DFT results

When the C<sub>O</sub>–Va<sub>O</sub> pair in α-Al<sub>2</sub>O<sub>3</sub> (net magnetization 0 μB (q = +2), 1 μB (q = +1), metastable geometry for q = +2) is calculated with HSE06 hybrid DFT (remark: a lower electronic state was found; the carrier changes its orbital on the way; one vibration describes it poorly; such barriers missed their lab check, and real ones can be far lower), the classical barrier to hole trapping by the defect in charge state +1, from configuration-coordinate curves is 0.70 eV. When Cu<sub>Si</sub> in zinc blende Si<sub>0.5</sub>Ge<sub>0.5</sub> (#216) (chemically ordered alloy, total spin moment of 1 μ_B in the -2 charge state and 0 μ_B in the -3 charge state) is calculated with HISS (remark: such barriers missed their lab check, and real ones can be far lower), the classical electron capture barrier at charge -2 from the configuration coordinate diagram is 0.00 eV, the non-radiative electron-capture barrier by Marcus theory, starting from charge state -2 is 0.00 eV and the Marcus activation energy for hole capture by the defect in charge state -3 is 2.33 eV. We ran HSE06 hybrid DFT on the W<sub>In</sub>–O<sub>i</sub> pair in Ga1 In1 O4 Zn1 (#10) (with an ordered cation distribution, In sublattice site surrounded by 6 O at 2.19 Å on average, net spin moment 0 μB when the charge is +3 and 1 μB when it is +2, in a metastable geometry when it is +2) (remark: one charge is never the lowest (negative U); such barriers missed their lab check, and real ones can be far lower) and found that its classical electron capture barrier at charge +3 from the configuration coordinate diagram is 0.01 eV, its non-radiative electron-capture barrier by Marcus theory, starting from charge state +3 is 0.00 eV, its classical barrier to hole trapping by the defect in charge state +2, from configuration-coordinate curves is 0.56 eV and its Marcus activation energy for hole capture by the defect in charge state +2 is 0.37 eV. We ran r2SCAN meta-GGA on N<sub>O</sub> in ordered Hf<sub>0.5</sub>Zr<sub>0.5</sub>O<sub>2</sub> (#7) (O site, 2 Hf + 1 Zr neighbours at a mean 2.11 Å, net moment 0 μB at charge +1 and 1 μB at charge 0) (remark: a lower electronic state was found; one charge is never the lowest (negative U); one vibration describes it poorly; from an extrapolated curve; such barriers missed their lab check, and real ones can be far lower) and found that its classical electron capture barrier at charge +1 from the configuration coordinate diagram is 0.03 eV. We ran HISS on a substitutional copper impurity at the boron site in c-BN (N↑ − N↓ equivalent to 1 μB at q = -1 and 0 μB at q = -2) (remark: such barriers missed their lab check, and real ones can be far lower) and found that its classical electron capture barrier at charge -1 from the configuration coordinate diagram is 2.11 eV and its non-radiative electron-capture barrier by Marcus theory, starting from charge state -1 is 2.08 eV. When Pd<sub>In</sub> in bixbyite In<sub>2</sub>O<sub>3</sub> (#206) (In site with O coordination number 6 and average bond distance 2.18 Å, supercell moment 0 μB for charge +1, 1 μB for charge 0) is calculated with HISS (remark: the carrier changes its orbital on the way; from an extrapolated curve; such barriers missed their lab check, and real ones can be far lower), the classical electron capture barrier at charge +1 from the configuration coordinate diagram is 0.02 eV. When O<sub>N</sub> in sinoite (Si<sub>2</sub>N<sub>2</sub>O) (net magnetization 0 μB (q = -1), 1 μB (q = -2), metastable geometry for q = -1) is calculated with DD-r2SCAN (remark: one charge is never the lowest (negative U); such barriers missed their lab check, and real ones can be far lower), the classical electron capture barrier at charge -1 from the configuration coordinate diagram is 0.17 eV. We ran HISS on the C<sub>O</sub>–Sn<sub>Hf</sub> pair in monoclinic HfO<sub>2</sub> (O site in a shell of 4 Hf, mean radius 2.20 Å, charge states 0 and -1 with net moments of 2 μB and 1 μB respectively, the 0 state being metastable) (remark: one charge is never the lowest (negative U); from an extrapolated curve; such barriers missed their lab check, and real ones can be far lower) and found that its classical electron capture barrier at charge 0 from the configuration coordinate diagram is 1.17 eV. We ran r2SCAN meta-GGA on the F<sub>N</sub>–S<sub>N</sub> pair in wurtzite GaN (#186) (spin state with total moment 1 μB for defect charge +2 and 0 μB for defect charge +1) (remark: one charge is never the lowest (negative U); the pair isn't bound at some charges; from an extrapolated curve; such barriers missed their lab check, and real ones can be far lower) and found that its classical barrier to hole trapping by the defect in charge state +1, from configuration-coordinate curves is 0.00 eV. When Re<sub>Al</sub> in wurtzite AlN (net magnetization 1 μB (q = -1), 0 μB (q = -2), metastable geometry for q = -1) is calculated with DD-r2SCAN (remark: a lower electronic state was found; such barriers missed their lab check, and real ones can be far lower), the classical electron capture barrier at charge -1 from the configuration coordinate diagram is 0.04 eV and the non-radiative electron-capture barrier by Marcus theory, starting from charge state -1 is 0.05 eV. We ran DD-r2SCAN on the Mg<sub>Si</sub>–C<sub>i</sub> pair in 4H-SiC (quasi-cubic (k) Si site, total magnetic moment 1 μB for q = +1 and 0 μB for q = 0, metastable configuration for q = 0) (remark: it has rearranged away from the named sites; from an extrapolated curve; such barriers missed their lab check, and real ones can be far lower) and found that its classical barrier to hole trapping by the defect in charge state 0, from configuration-coordinate curves is 0.09 eV. When Cu<sub>La</sub> in A-type La<sub>2</sub>O<sub>3</sub> (spin state with total moment 0 μB for defect charge 0 and 1 μB for defect charge -1) is calculated with HSE06 hybrid DFT (remark: it has rearranged away from the named sites; such barriers missed their lab check, and real ones can be far lower), the classical electron capture barrier at charge 0 from the configuration coordinate diagram is 1.29 eV and the non-radiative electron-capture barrier by Marcus theory, starting from charge state 0 is 1.23 eV. When Bi<sub>Zr</sub> in baddeleyite (ZrO<sub>2</sub>) (spin state with total moment 1 μB for defect charge 0 and 0 μB for defect charge -1) is calculated with DD-r2SCAN (remark: one charge is never the lowest (negative U); the host also self-traps holes; such barriers missed their lab check, and real ones can be far lower), the classical barrier to hole trapping by the defect in charge state -1, from configuration-coordinate curves is 0.64 eV and the Marcus activation energy for hole capture by the defect in charge state -1 is 0.45 eV. When Va<sub>Sn</sub> in rutile SnO<sub>2</sub> (net magnetization 0 μB (q = 0), 1 μB (q = -1), metastable geometry for q = 0) is calculated with DD-r2SCAN (remark: the same atoms are lower as another defect; a lower electronic state was found; one vibration describes it poorly; such barriers missed their lab check, and real ones can be far lower), the classical electron capture barrier at charge 0 from the configuration coordinate diagram is 0.48 eV and the classical barrier to hole trapping by the defect in charge state -1, from configuration-coordinate curves is 0.01 eV. When Co<sub>Zn</sub> in wurtzite ZnO (#186) (spin state with total moment 4 μB for defect charge +1 and 3 μB for defect charge 0) is calculated with HISS (remark: such barriers missed their lab check, and real ones can be far lower), the classical electron capture barrier at charge +1 from the configuration coordinate diagram is 0.39 eV, the non-radiative electron-capture barrier by Marcus theory, starting from charge state +1 is 0.37 eV, the classical barrier to hole trapping by the defect in charge state 0, from configuration-coordinate curves is 0.01 eV and the Marcus activation energy for hole capture by the defect in charge state 0 is 0.01 eV. When Cr<sub>Zn</sub> in sphalerite (ZnS) (spin state with total moment 3 μB for defect charge +1 and 4 μB for defect charge 0) is calculated with DD-r2SCAN (remark: from an extrapolated curve; such barriers missed their lab check, and real ones can be far lower), the classical barrier to hole trapping by the defect in charge state 0, from configuration-coordinate curves is 0.22 eV. When the Ge<sub>Si</sub>–Ge<sub>Si</sub> pair in β-Si<sub>3</sub>N<sub>4</sub> (net magnetization 1 μB (q = -1), 0 μB (q = -2), metastable geometry for q = -2) is calculated with HISS (remark: one charge is never the lowest (negative U); such barriers missed their lab check, and real ones can be far lower), the classical electron capture barrier at charge -1 from the configuration coordinate diagram is 0.09 eV and the non-radiative electron-capture barrier by Marcus theory, starting from charge state -1 is 0.09 eV. When the S<sub>O</sub>–Va<sub>Ga</sub> pair in monoclinic Ga<sub>2</sub>O<sub>3</sub> (Ga site with 4 O neighbours at a mean 1.84 Å and O site with 3 Ga neighbours at a mean 1.87 Å, magnetic moment 1 μ_B at q = +2 and 0 μ_B at q = +1, metastable configuration at q = +1) is calculated with HISS (remark: it has rearranged away from the named sites; one charge is never the lowest (negative U); the same atoms are lower as another defect; such barriers missed their lab check, and real ones can be far lower), the classical electron capture barrier at charge +2 from the configuration coordinate diagram is 0.00 eV and the non-radiative electron-capture barrier by Marcus theory, starting from charge state +2 is 0.00 eV. We ran HISS on Cr<sub>Ti</sub> in anatase TiO<sub>2</sub> (#141) (spin state with total moment 1 μB for defect charge +1 and 2 μB for defect charge 0) (remark: such barriers missed their lab check, and real ones can be far lower) and found that its classical electron capture barrier at charge +1 from the configuration coordinate diagram is 0.66 eV and its non-radiative electron-capture barrier by Marcus theory, starting from charge state +1 is 0.65 eV. We ran HSE06 hybrid DFT on Co<sub>Mg</sub> in B1 MgO (net magnetization 2 μB (q = +1), 3 μB (q = 0), metastable geometry for q = +1) (remark: a lower electronic state was found; from an extrapolated curve; such barriers missed their lab check, and real ones can be far lower) and found that its classical barrier to hole trapping by the defect in charge state 0, from configuration-coordinate curves is 0.00 eV. When the C<sub>O</sub>–P<sub>Si</sub> pair in low quartz (SiO<sub>2</sub>) (spin state with total moment 0 μB for defect charge +3 and 1 μB for defect charge +2) is calculated with HISS (remark: one charge is never the lowest (negative U); the pair isn't bound at some charges; an unsure charge correction; one vibration describes it poorly; such barriers missed their lab check, and real ones can be far lower), the classical barrier to hole trapping by the defect in charge state +2, from configuration-coordinate curves is 0.00 eV and the Marcus activation energy for hole capture by the defect in charge state +2 is 0.03 eV. When Cl<sub>O</sub> in cubic Y<sub>2</sub>O<sub>3</sub> (#206) (spin state with total moment 1 μB for defect charge 0 and 2 μB for defect charge -1) is calculated with r2SCAN meta-GGA (remark: the carrier changes its orbital on the way; the host also self-traps holes; from an extrapolated curve; such barriers missed their lab check, and real ones can be far lower), the classical barrier to hole trapping by the defect in charge state -1, from configuration-coordinate curves is 2.10 eV and the Marcus activation energy for hole capture by the defect in charge state -1 is 2.18 eV. We ran HISS on the Si<sub>As</sub>–Va<sub>As</sub> pair in zinc blende GaAs (spin state with total moment 0 μB for defect charge 0 and 1 μB for defect charge -1) (remark: one charge is never the lowest (negative U); from an extrapolated curve; such barriers missed their lab check, and real ones can be far lower) and found that its classical barrier to hole trapping by the defect in charge state -1, from configuration-coordinate curves is 1.73 eV.